First-principles data

MACE-MPA-0 (machine-learned potential) run on theta-Al2O3 in C2/m finished: lowest optical phonon at the zone centre (negative if imaginary) = 186.2 cm⁻¹